With r²SCAN, we obtain for orthorhombic magnesium tin nitride (temp. 600 K) a phonon frequency below which 50% of the heat is carried of 67 cm-1 and a phonon frequency below which 90% of the heat is carried of 150 cm-1. Calculations on spinel Rh<sub>2</sub>MgO<sub>4</sub> (Fd-3m) with r²SCAN yield a phonon contribution to the Helmholtz free energy (T = 50 K) of 74 meV atom⁻¹, a phonon contribution to the Helmholtz free energy (T = 100 K) of 73 meV atom⁻¹, a phonon contribution to the Helmholtz free energy (T = 200 K) of 67 meV atom⁻¹, a phonon contribution to the Helmholtz free energy (T = 298 K) of 55 meV atom⁻¹, a phonon contribution to the Helmholtz free energy (T = 600 K) of -17 meV atom⁻¹ and a phonon contribution to the Helmholtz free energy (T = 1000 K) of -168 meV atom⁻¹.